Calculated properties

Cd2HgZnS4 in Pmm2 was studied in HSE06, where its heat of formation equals -0.69 eV per atom. Al5As2P3 in R3m was studied in SG4, where its heat of formation equals -0.44 eV per atom. Within LDA, Pb5S2Se2Te in R3m is found to have a heat of formation of -0.52 eV per atom. SrAg2AlGe in Imm2 was studied in PET-OMat-S (machine-learned potential), where its heat of formation equals -0.32 eV per atom. Within PET-MAD-S 1.6 (machine-learned potential), In3BP3As in Amm2 is found to have a heat of formation of -0.14 eV per atom. Pb3SnSe4 in R-3m was studied in PBEsol, where its heat of formation equals -0.52 eV per atom. PoAl2S4 in I4/m was studied in TM, where its heat of formation equals -0.85 eV per atom. Cd3HgZn2Te3Se3 in Cm was studied in PBEsol+D3(BJ) (remark: doubtful: it includes the strain energy of another functional's geometry), where its heat of formation equals -0.32 eV per atom. Within optB86b-vdW, Al2CO in R-3m (remark: doubtful: it includes the strain energy of another functional's geometry) is found to have a heat of formation of -1.42 eV per atom. Ta2TiB6 in P6/mmm was studied in SCAN, where its heat of formation equals -0.81 eV per atom. Ti2RhPdGa2 in P-6m2 was studied in TM, where its heat of formation equals -0.74 eV per atom. Ag2ZnPbS4 in I-4 was studied in GAM, where its heat of formation equals -0.20 eV per atom. Within HSE06, LaInS2 in R-3m is found to have a heat of formation of -1.56 eV per atom. GaIn4As5 in Cm was studied in r2SCAN, where its heat of formation equals -0.39 eV per atom. Ba4O3F2 in C2/m was studied in PBEsol+D3, where its heat of formation equals -3.25 eV per atom. Within optB88-vdW, Sr2BiCl in R-3m is found to have a heat of formation of -1.63 eV per atom. CaAs2 in P21/m was studied in SCAN (remark: doubtful: it includes the strain energy of another functional's geometry), where its heat of formation equals -0.84 eV per atom. LiBaSrCuO4 in Pmmm was studied in r2SCAN+rVV10, where its heat of formation equals -2.13 eV per atom. Ga3AlN2P2 in Amm2 was studied in r2SCAN, where its heat of formation equals -0.47 eV per atom. Within AM05, TiVSn2O8 in Immm (remark: doubtful: it includes the strain energy of another functional's geometry) is found to have a heat of formation of -2.18 eV per atom. BaSb2Te4 in R-3m was studied in rVV10, where its heat of formation equals -0.53 eV per atom. Rh2PtCuAl4 in C222 was studied in r2SCAN, where its heat of formation equals -0.90 eV per atom. W2Ni6Mg3Zn in I4mm was studied in r2SCAN, where its heat of formation equals -0.05 eV per atom. Nb3As in Pm-3n was studied in PBEsol, where its heat of formation equals -0.42 eV per atom. Within HSE06, CdTa3B8 in P6/mmm is found to have a heat of formation of -0.44 eV per atom. TaMnIrNi in Pmmm was studied in LDA (remark: doubtful: it includes the strain energy of another functional's geometry), where its heat of formation equals -0.32 eV per atom. Ni4NbV3 in I4/mmm was studied in r2SCAN+rVV10, where its heat of formation equals -0.14 eV per atom. MgZrFe4 in F-43m was studied in PET-OMat-S (machine-learned potential), where its heat of formation equals -0.17 eV per atom. Within LDA, CaMgIn2 in Fm-3m (remark: doubtful: it includes the strain energy of another functional's geometry) is found to have a heat of formation of -0.37 eV per atom. Within PBEsol, Ti2NbGeSi5 in C2 is found to have a heat of formation of -0.63 eV per atom. Within vdW-DF-C09, Zr2S4Br3Cl in P1 is found to have a heat of formation of -1.58 eV per atom. LiSb3O4I2 in Amm2 was studied in PBEsol, where its heat of formation equals -1.29 eV per atom.